1. ThCr2Si2-type ScCo2Si2 (103) surface, ISPIN = 1: r2SCAN meta-GGA E_surf 2.1 J/m2